Ge2SbScSe5 [P3m1, no. 156], -1.5% (0001) biaxial strain; r2SCANh; calculated smallest direct gap: 1.175 eV
Ba2RuNbO6 [P4/mmm], at 1.5 GPa; DFT-PBEsol; volume: 12.9 Å³/atom